First-principles data

compound  symmetry  case  method  calculated band gap [eV]
WMoC2O2  Cm  +2% uniaxial strain along [010]  PBE+D3(BJ)  0.0